{"formula": "SnGe3Si2N8", "sg": "No. 6", "case": "Al at the Ge position (Al_Ge) (site 1 of 3), 16.7% Al doping", "xc": "PBEsol", "lattice constant a [angstrom]": 8.018, "length of lattice vector b [angstrom]": 3.083, "c [angstrom]": 8.110, "avg. dopant–NN distance (4 neighbors) [angstrom]": 1.886, "volume change per atom [%]": 0.740}
{"formula": "BVS4", "sg": "No. 82", "case": "(100) facet, thickness t = 10.1 Å", "xc": "PBEsol", "remark": "doubtful: the gap is so narrow that the bands may be crossed or inverted", "calculated minimum vertical band gap [eV]": 0.137}
{"formula": "WMoIrCo2Cu3", "sg": "No. 6", "xc": "MS2", "remark": "doubtful: it includes the strain energy of another functional's geometry", "energy relative to the composition-weighted average of WMoIrCo5 and WMoIrCu5 in their Amm2 forms [meV atom⁻¹]": 74.58}
{"formula": "MgAuGa", "sg": "No. 157", "case": "Cu at the Au position (Cu_Au) (next to 6 Ga and 3 Mg), 1/9 substitution", "xc": "PBEsol", "lattice constant a [angstrom]": 7.376, "c [angstrom]": 3.294, "avg. dopant–NN distance (9 neighbors) [angstrom]": 2.661, "volume change per atom [%]": -1.848}
{"formula": "BiSb3O4Br4", "case": "Si substituting for Sb (site 2 of 2) in a sheet, 1 in 6", "xc": "HSE03", "remark": "doubtful", "WF [eV]": 4.51}
{"formula": "Si3Ge", "sg": "P-4m2", "case": "Bi substituting for Si (next to 2 Ge and 2 Si), 1 in 24", "xc": "PET-OMAD-S (machine-learned potential)", "remark": "doubtful: the cell isn't fully relaxed", "substitutional energy [eV]": 1.35}
{"formula": "Hf4Te3SO20", "sg": "Pm", "xc": "SevenNet-l3i5 (machine-learned potential)", "E_form [eV per atom]": -1.98}
{"formula": "Na2TaNbO6", "sg": "No. 146", "case": "neutral Ta self-interstitial (Ta_i), 40-atom cell, μi = μi(pure element)", "xc": "RPBE", "remark": "doubtful: it includes the strain energy of another functional's geometry", "ΔEf [eV]": 2.99}
{"formula": "TaVWN3", "sg": "No. 174", "case": "Nb at the Ta position (Nb_Ta), 25% Nb doping", "xc": "r²SCAN", "electronic DOS in a window of about ±0.4 eV centered on the Fermi energy [states/eV per atom]": 0.526}
{"formula": "BiCrS2Br2", "sg": "No. 25", "case": "2D form, layer number N = 1", "xc": "LDA", "remark": "doubtful: it includes the strain energy of another functional's geometry", "E_form [eV per atom]": -0.66}
{"formula": "CdBe3SSe3", "sg": "No. 160", "case": "neutral Cd monovacancy (V_Cd), 32 atoms/cell", "xc": "PBEsol", "remark": "doubtful: the moment doesn't fit the electron count, so bands are partly filled on this k-mesh", "calculated largest gap near EF [eV]": 2.345, "calculated HOMO-LUMO energy gap ΔEHL [eV]": 0.000}
{"formula": "Sn2SiGe3", "sg": "No. 8", "xc": "PBEsol", "remark": "doubtful: it includes the strain energy of another functional's geometry", "E_form [eV per atom]": 0.06}
{"formula": "SnMgTiTe4", "sg": "No. 160", "xc": "LDA", "net magnetic moment μ [μB per atom]": 0.05}
{"formula": "PbGe3STeSe2", "sg": "Pm", "xc": "PBE", "remark": "doubtful: it includes the strain energy of another functional's geometry", "energy relative to the composition-weighted average of PbGe3SSe3 and PbGe3STe3 in their Pm forms [meV atom⁻¹]": -0.394}
{"formula": "cadmium orthostannate (Cd2SnO4)", "sg": "No. 55", "case": "(010) facet, thickness t = 14.9 Å", "xc": "PBEsol", "calculated band gap [eV]": 0.56}
{"formula": "MnFePtCo", "sg": "No. 99", "case": "(110) facet, thickness t = 4.0 Å", "xc": "PBEsol", "calculated band gap [eV]": 0.00}
{"formula": "ordered Mg0.75Zn0.25O", "sg": "No. 166", "case": "(11-20) facet, thickness t = 4.5 Å", "xc": "MACE-MPA-0+D3(BJ) (machine-learned potential)", "surface formation energy [J/m²]": 2.41}
{"formula": "HfTaNbC3", "sg": "No. 44", "xc": "optB88-vdW", "electronic DOS in a window of about ±0.4 eV centered on the Fermi energy [states/eV per atom]": 0.290}
{"formula": "CdHgZn3S5", "sg": "No. 160", "case": "(11-20) facet, thickness t = 5.9 Å", "xc": "PBE", "remark": "doubtful: it includes the strain energy of another functional's geometry", "surface formation energy [J/m²]": 0.30}
{"formula": "HfZr5N6", "sg": "No. 12", "xc": "r²SCAN", "electronic DOS in a window of about ±0.4 eV centered on the Fermi energy [states/eV per atom]": 0.319}
{"formula": "Mo3S4SeTe", "sg": "No. 8", "case": "2D form, layer number N = 1", "xc": "r2SCAN+D3(BJ)", "cleavage energy Ecl [J/m²]": 0.44}
{"formula": "ordered AlP0.25As0.75", "sg": "No. 8", "case": "(010) facet, thickness t = 6.0 Å", "xc": "HSE06@PBE", "conduction band minimum below the vacuum level [eV]": 4.84}
{"formula": "TaNb2W4Al", "sg": "No. 123", "case": "neutral Ta-on-W antisite (Ta_W), 32 atoms/cell", "xc": "r2SCAN+rVV10", "electronic DOS in a window of about ±0.4 eV centered on the Fermi energy [states/eV per atom]": 0.786}
{"formula": "TiVCo2Si2", "sg": "No. 31", "xc": "r²SCAN", "electronic DOS in a window of about ±0.4 eV centered on the Fermi energy [states/eV per atom]": 0.731}